Computed values

[PBE0-D3(BJ)//ωB97X-D3(BJ)] gas-phase dissociative ionization e⁻ + SiH3(OiPr) → SiH3⁺ + OiPr + 2 e⁻ (remark: not checked against measurements): thermodynamic threshold energy at 0 K = 12.70 eV
[ωB97M-V//ωB97X-D3(BJ)] gas-phase dissociative ionization e⁻ + AlMe2(OAc) → AlMe2 + OAc⁺ (rearranged) + 2 e⁻ (remark: not checked against measurements): thermodynamic threshold energy at 0 K = 13.76 eV